Q: What does r2SCAN meta-GGA give for MgZrO3 in R-3?
A: The rms vibrational amplitude of magnesium along a single axis at T = 0 K is 0.051 Å, the rms vibrational amplitude of zirconium along a single axis at T = 0 K is 0.033 Å and the rms vibrational amplitude of oxygen along a single axis at T = 0 K is 0.054 Å.

Q: What does r2SCAN+rVV10 give for CuAlP2S6 in No. 146?
A: The rms vibrational amplitude of copper along a single axis at T = 0 K is 0.055 Å, the rms vibrational amplitude of aluminum along a single axis at T = 0 K is 0.056 Å, the rms vibrational amplitude of phosphorus along a single axis at T = 0 K is 0.046 Å and the rms vibrational amplitude of sulfur along a single axis at T = 0 K is 0.053 Å.